DFT results

hydroxylated α-cristobalite SiO<sub>2</sub>(101) with 4.9 single silanols per nm², reaction O-Sn(NMe2)3* + NH3 → O-Sn(NH2)(NMe2)2* + HNMe2 (co-reactant's ligand exchange; following O-H* + Sn(NMe2)4 → O-Sn(NMe2)3* + HNMe2; the grafted Sn is bonded to one O of the surface), 1.63 nm² supercell by r²SCAN+rVV10 → lower bound on the imaginary vibrational wavenumber of the transition state 629 cm-1